Simulation summary

| compound | space group | theory | surface energy [J/m²] |
|---|---|---|---|
| Li$_{12}$Nb$_2$Sb$_2$O$_{17}$(010) surface | Cm | DFT (r2SCAN) | 0.94 |
| thallium niobate(011) surface | Amm2 | DFT (r2SCAN) | 0.42 |
| orthorhombic lutetium fluoride(101) surface | - | DFT (r2SCAN) | 0.65 |
| Sc$_4$SbO$_{16}$As$_3$(110) surface | P$\bar{4}$m2 | DFT (r2SCAN) | 0.94 |